Compound	Symmetry	Case	Theory	Remark	Result	experiment
Pb2SnTiO6	Fm-3m, cubic	-0.75% biaxial strain in the (001) plane	PBEsol	-	hole effective mass m_h* harmonically averaged over directions 0.505 m_0; strain energy E_s 1.567 meV per atom; average of the two in-plane principal stresses (tension taken as positive) -2.525 GPa	-
PbBi2ZrO6	R32	at 6 GPa	mBJ	-	hole effective mass m_h* harmonically averaged over directions 0.710 m_0	-
MgIn2H8	P-3m1, trigonal	-	rev-vdW-DF2	-	hole effective mass m_h* harmonically averaged over directions 1.150 m_0	-
LuAlSe3	C2/m, monoclinic	-	PBE	-	hole effective mass m_h* harmonically averaged over directions 0.367 m_0	-
ordered In0.5Ga0.5S	-	2D slab	GLLB-SC	doubtful	hole effective mass m_h* harmonically averaged over directions 3.638 m_0	-
AlPS2Te2	C2, monoclinic	-	PBE+D3	-	hole effective mass m_h* harmonically averaged over directions 1.011 m_0	-
Sr2MnO4	I4/mmm	-	LDA	-	hole effective mass m_h* harmonically averaged over directions 2.932 m_0; maximum local spin moment 2.398 Bohr magnetons	ordered moment 2.42 μB (K2NiF4 type, for Mn, along c, neutron diffraction)
ordered Na0.5Li0.5Ta0.5Nb0.5O3	C2, monoclinic	-	PBE	-	hole effective mass m_h* harmonically averaged over directions 2.181 m_0	-